First-principles data

RbZnCO₃F in P6̄m2, no. 187 by GW (G0W0 from PBE) → calculated lowest direct bandgap 3.054 eV
Al6AsP2Sb3 in Cm by DFT (PBE) → calculated lowest direct bandgap 0.376 eV
LiAgCl2 in R-3m by optB88-vdW → calculated lowest direct bandgap 3.084 eV
In₂GaPAs₂ in P3m1, no. 156, ε = +3% along [0001], all other strain components zero by r2SCAN meta-GGA (remark: doubtful: the gap is so narrow that the bands may be crossed or inverted) → calculated lowest direct bandgap 0.071 eV